First-principles data

reaction Ru(C2H5)Cp(CO)2* → Ru(cyclo[CCHCHCHCH])(C2H5)(CO)2* + H* on Ru(10-11) by r²SCAN+rVV10//rev-vdW-DF2 (remark: the same calculation in rev-vdW-DF2 missed its lab check) => activation energy from the adsorbed reactant 0.19 eV, apparent activation barrier, referenced to the gas-phase reactant -3.71 eV
MoO(OH)F₂* dissociation to MoO₂F₂* + H* at the (110) surface of molybdenum by optB88-vdW//rev-vdW-DF2 (remark: the same calculation in rev-vdW-DF2 missed its lab check) => activation energy from the adsorbed reactant 0.81 eV